Computed values

## non-crystalline In–Ga–Zn oxide with [In]:[Ga]:[Zn] = 1:3:6, Ga atom (neighbours O at 1.82, 1.83, 1.84 and 1.86 Å; nearest metal Zn at 2.91 Å; 2.6 Å from the defect) at interstitial H (charge 0; as H on metal; nearest metals Zn at 1.7 Å, In at 2.3 Å, Zn at 2.5 Å, Ga at 2.6 Å and Ga at 3.2 Å)
HSE06 on r²SCAN geometries results
remark: a learned potential made the glass; the structure isn't a minimum in HSE06; this method's Ga and In couplings were 30 to 70% too small in two measured radicals; the isotropic part lacks core polarization; this form is never the stable one in HSE06
isotropic ⁶⁹Ga hyperfine coupling: -23.3 MHz
principal ⁶⁹Ga hyperfine value (smallest in size): -22.6 MHz
principal ⁶⁹Ga hyperfine value (middle in size): -23.3 MHz
principal ⁶⁹Ga hyperfine value (largest in size): -23.9 MHz